DFT results

Q: What does LAK on r2SCAN geometries give for an O atom (bonded to 2 In and 1 Zn; 3.27 Å from the defect) at an O vacancy holding one H (charge -1; as H on metal; the missing O was bonded to 2 Ga and 1 Zn; nearest metals Ga at 1.8 Å, Ga at 1.9 Å, Zn at 2.4 Å, Zn at 3.1 Å and Zn at 3.3 Å) in a-InGaZnO4 at a low density of 5.24 g/cm³ (remark: such values missed their lab check; a learned potential made the glass; metals trap two of the electrons, and in HSE06 such forms are almost never as stable as charge +1)?
A: The electric quadrupole coupling constant C_Q of the O-17 nucleus is 3.68 MHz.